| compound | space group | functional | volume [Å³ per atom] |
|---|---|---|---|
| Al3 B3 N5 P1 | No. 156 | DFT (r2SCAN) | 9.5 |